Task: estimate the DD-PBE0 on HSE06 geometries result for As incorporated on the N sublattice adjacent to Fe incorporated on the Ga sublattice (AsN–FeGa) in gallium nitride (charge 0, spin 5/2, about C3v symmetry, nucleus: Ga with 4 N at 1.94 to 1.97 Å, 4.71 Å from the atom with the most spin) (remark: the isotropic part lacks core polarization).
Answer: isotropic hf interaction constant a of ⁶⁹Ga 4.28 MHz and Ga-69 dipolar hyperfine constant A$_{dip}$ (A∥ = A$_{iso}$ + 2A_dip) 0.58 MHz